Simulation summary

We ran GGA-PBEsol on the Cu_Co defect in chi-WCo3 (1 in every 18 substituted) and found that its lattice constant a is 5.058 Å, its lattice constant c is 4.053 Å, its mean distance from the doped site to its 12 nearest neighbours is 2.526 Å and its change in volume per atom is 0.490 %. We ran r²SCAN on the Al5 Ga1 N6 (10-10) surface in P31m, No. 157 (thickness t = 4.7 Å) and found that its ionization potential is 5.5 eV. When a 2D form of Ga1 In1 Se2 in Cm, No. 8 (layer count 1) is calculated with HSE06@PBE (remark: doubtful), the ionization potential is 6.4 eV. We ran PBEsol+D3 on a 2D form of Bi1 Sb1 Se2 Te1 in R-3m, No. 166 (layer count 1) and found that its electron affinity is 4.8 eV. When the Si_Ge^0 defect in Ge1 O6 Si2 in C2, No. 5 (relative to the pure elements, supercell of 36 atoms) is calculated with r²SCAN (remark: doubtful: it includes the strain energy of another functional's geometry), the defect formation energy is -3.9 eV. We ran RPBE on a film, in (100) orientation, of barium hydride chloride (t ≈ 9 Å, outermost Ba atoms replaced with Sr) and found that its calculated smallest direct gap is 4.368 eV. When the V_N^0 defect in wurtzite aluminum nitride (-1.5% biaxial strain in the (0001) plane, 36-atom supercell) is calculated with GGA-PBE (remark: doubtful), the net spin moment of the cell is 0.999 μB. When La4 Mg3 Zn1 in Im-3m, No. 229 is calculated with r²SCAN, the bulk modulus is 37 GPa. We ran GGA-PBE on a neutral Cu interstitial in Cu2As in P4/nmm (24-atom cell) and found that its density of states within about 0.4 eV of the Fermi level is 0.303 states/eV per atom. Experimentally, bulk InGaO3 (β-Ga2O3 type, C2/m) has a band gap of 3.3 eV (approximate). When the hexagonal InGaO3 (10-10) surface in P6_3/mmc, No. 194 (thickness t = 8.6 Å) is calculated with HSE06@PBE, the calculated smallest direct gap is 2.814 eV. When strontium diazenide in I4/mmm, No. 139 is calculated with GGA-PBE, the volume is 16 Å³ per atom. When the As1 Cl1 Ga2 (100) surface in Pmn2_1, No. 31 (thickness t = 6.0 Å) is calculated with DFT-LDA, the ionization potential is 5.5 eV.